DFT results

## tetragonal TaAg₂Cu₃ (P4mm), at 4 GPa
HSE06 hybrid DFT results
atomic volume: 14.4 Å3/atom

## rhombohedral CsTl₂InCl₆ (R3)
r2SCAN meta-GGA results
softest optical mode frequency at q = 0 (negative if unstable): 28.88 cm-1

## orthorhombic K₂PdS₂ (Immm)
r2SCAN+D3(BJ) results
softest optical mode frequency at q = 0 (negative if unstable): 94.66 cm-1
mean high-frequency relative permittivity: 5.222
mean long-wavelength refractive index: 2.285

## tetragonal VNi (P4/nmm)
PET-OMat-S (machine-learned potential) results
atomic volume: 12.0 Å3/atom